Simulation summary

tetragonal ScPtPd2 [P4/mmm], external pressure of 15 GPa by HISS -> cell volume per atom 14.6 Å³/atom
tetragonal Ti2RuCu [P4/mmm] by HSE06 -> formation enthalpy -0.45 eV per atom
orthorhombic Hg4ZnSe2Te3 [Imm2], +4.5% shear, axes [001] and [010] by r2SCAN (remark: without LO-TO splitting) -> highest optical phonon frequency at Γ 180 1/cm
cubic ZrPtPdMg [F-43m] by PBEsol -> cell volume per atom 16.9 Å³/atom
monoclinic La3YPSbBi2 [Pm] by r²SCAN+D3(BJ) -> cell volume per atom 32.3 Å³/atom
NaAuBaTe2 [P2/c] by PET-OMat-S (machine-learned potential) -> Hill shear modulus 7.64 GPa, VRH Young's modulus 20.53 GPa, maximum zone-centre vibrational frequency of the computational cell 186.8 1/cm, Poisson's ratio (Voigt–Reuss–Hill average) 0.344, longitudinal wave speed cL in a polycrystal 2.416 km s⁻¹, transverse acoustic velocity vT in polycrystalline form 1.178 km s⁻¹
monoclinic LuWO4 [P2/c], external pressure of 10 GPa by HSEsol (remark: doubtful: the run may have ended in a false, metastable or unconverged electronic or spin state) -> DOS near EF (about ±0.4 eV) 0.217 states/eV per atom
rhombohedral CdZn4S3Te2 [R3m], external pressure of 2 GPa by r²SCAN+rVV10+SOC -> calculated energy gap 0.56 eV
hexagonal K2AgAuTe2 [P-6m2] by optB88-vdW -> calculated energy gap 0.00 eV
orthorhombic SrAuSi [Pmma] by PET-OMAD-S (machine-learned potential) -> formation enthalpy -0.60 eV per atom
hexagonal LaFBr2 [P63/mmc], -1.5% axial strain in the [11-20] direction by HSE06+D3 -> average strain perpendicular to the loading direction 0.455 %
hexagonal PtZn3 [P63/mmc] by optB86b-vdW -> formation enthalpy -0.35 eV per atom
cubic Na3TeF [Pm-3m] by r²SCAN+D3(BJ) -> calculated energy gap 3.15 eV
rhombohedral YCd2PO6 [R-3] by PBEsol -> bulk modulus 187 GPa
tetragonal W3Fe5 [P4/mmm] by PBEsol -> cell volume per atom 12.6 Å³/atom
monoclinic Cu2CaSiS3Se [Cm] by PBEsol -> transverse acoustic velocity vT in polycrystalline form 2.224 km s⁻¹, Debye temperature derived from elastic moduli 275.6 K